First-principles data

PET-MAD-S 1.6 (machine-learned potential) run on Na₂AgCuI₄ (space group P4̄2m, tetragonal) (remark: doubtful: the cell and its end members may not have kept one structure) finished: ΔH_mix relative to Na₃CuI₄ (P4̄3m) and Ag₃CuI₄ (P4̄3m) = 6.577 meV/atom